Simulation summary

DFT-PBEsol predicts that Sc5Ga3N8 (P4mm, no. 99) has a single-crystal elastic constant C13 of 142.2 GPa, a single-crystal elastic constant C33 of 385.6 GPa, a single-crystal elastic constant C44 of 162.2 GPa, a ν_VRH of 0.222, a vL (polycrystal) of 8.682 km/s and a transverse sound velocity vt of the polycrystalline aggregate of 5.189 km/s. DFT-PBEsol predicts that CaRuCu2 (R3m) has a single-crystal elastic constant C13 of 15.14 GPa, a single-crystal elastic constant C33 of 111.1 GPa, a single-crystal elastic constant C44 of 12.52 GPa and a ν_VRH of 0.310. rVV10 predicts that W3S5Se (P3m1) has a single-crystal elastic constant C13 of 15.92 GPa, a single-crystal elastic constant C33 of 52.89 GPa, a single-crystal elastic constant C44 of 14.59 GPa and a ν_VRH of 0.235. DFT-PBEsol predicts that ScAl4As5 (I-4, no. 82) has a single-crystal elastic constant C13 of 57.36 GPa, a single-crystal elastic constant C33 of 93.82 GPa, a single-crystal elastic constant C44 of 30.24 GPa, a ν_VRH of 0.342, a vL (polycrystal) of 5.230 km/s and a transverse sound velocity vt of the polycrystalline aggregate of 2.563 km/s. hybrid DFT (HSE06) gives InGaAl2Sb4 (I-4, no. 82) a single-crystal elastic constant C13 of 37.96 GPa, a single-crystal elastic constant C33 of 81.34 GPa, a single-crystal elastic constant C44 of 38.78 GPa, a ν_VRH of 0.255, a Vickers hardness HV from an empirical formula of 4.629 GPa and a vL (polycrystal) of 4.348 km/s. DFT-PBEsol predicts that AgZnAsSe4 (I-4, no. 82) has a single-crystal elastic constant C13 of 30.50 GPa, a single-crystal elastic constant C33 of 56.68 GPa, a single-crystal elastic constant C44 of 26.55 GPa, a ν_VRH of 0.280, a vL (polycrystal) of 3.425 km/s and a transverse sound velocity vt of the polycrystalline aggregate of 1.894 km/s. DFT (LDA) predicts that HgSnCl6 (R-3, no. 148) has a single-crystal elastic constant C13 of 27.88 GPa, a single-crystal elastic constant C33 of 61.46 GPa, a single-crystal elastic constant C44 of 11.89 GPa, a ν_VRH of 0.346, a vL (polycrystal) of 3.394 km/s and a transverse sound velocity vt of the polycrystalline aggregate of 1.645 km/s. DFT-PBEsol gives Al2CO (R-3m) a single-crystal elastic constant C13 of 84.76 GPa, a single-crystal elastic constant C33 of 406.4 GPa, a single-crystal elastic constant C44 of 108.2 GPa, a ν_VRH of 0.229, a vL (polycrystal) of 10.35 km/s and a transverse sound velocity vt of the polycrystalline aggregate of 6.135 km/s.